- a-InGaZnO4 model prepared by cooling at 270 K/ps, Ga atom (neighbours O at 1.84, 1.86, 1.87 and 1.97 Å; nearest metal Zn at 2.90 Å; 1.86 Å from the defect) at an O vacancy (charge +1; the missing O was bonded to 2 In, 1 Ga and 1 Zn; nearest metals Ga at 1.9 Å, Zn at 2.0 Å, In at 2.2 Å, In at 2.3 Å and In at 3.7 Å): r²SCAN (remark: a learned potential made the glass; it may ionize in a larger cell; this form is never the stable one in HSE06) s-channel spin population in the atom's projector augmented-wave sphere 0.012 electrons, p spin population ρp inside the atom's PAW sphere 0.010 electrons, atomic d spin population ρd within the PAW radius 0.004 electrons